Zr₃NbO (No. 221) / r²SCAN+rVV10 / mean atomic volume 17.9 Å³/atom